DFT results

At the r2SCAN, for its lowest face level, V5W4S (space group No. 63) shows a γs of 1.11 J m⁻² and a workfunction ϕ of 4.10 eV. At the PBEsol, for its lowest face level, Hf9ZrInGa3C6Sb (space group No. 156) shows a γs of 0.39 J m⁻² and a workfunction ϕ of 4.52 eV. At the r2SCAN, for its lowest face level, SrRuO3 (space group C2/c) shows a γs of 1.12 J m⁻². According to r2SCAN, for its lowest face, Ir11Pt2CdSn12Bi2 (space group No. 164) has a γs of 0.36 J m⁻² and a workfunction ϕ of 4.24 eV.